Simulation summary

According to r2SCAN, PdCuAl2 (P4/mmm) has a formation energy of -0.57 eV per atom.

At the r2SCAN level, MoPt₁₂Cu₃ (#123) shows a magnetic moment of 0.02 μB per atom.